Compound & Space group & Theory & Result \\
\hline
RbKCaCl₄ & I4mm & r²SCAN+rVV10 & first-neighbor distance r(Ca–Cl) 2.64 Å; first-neighbor distance r(K–Cl) 3.07 Å; first-neighbor distance r(Rb–Cl) 3.12 Å \\
Sr2Pd3Ga & P63/mmc & r2SCAN meta-GGA & first-neighbor distance r(Pd–Ga) 2.70 Å; first-neighbor distance r(Sr–Pd) 3.17 Å \\
Sr₄Te₂SeS & P2/m & r²SCAN+rVV10 & first-neighbor distance r(Sr–S) 3.10 Å; first-neighbor distance r(Sr–Se) 3.13 Å; first-neighbor distance r(Sr–Te) 3.27 Å \\
Na₆AuF₁₂ & P-1 & r2SCAN meta-GGA & first-neighbor distance r(Au–F) 1.91 Å; F–F nearest-neighbor distance 2.01 Å; first-neighbor distance r(Na–F) 2.16 Å \\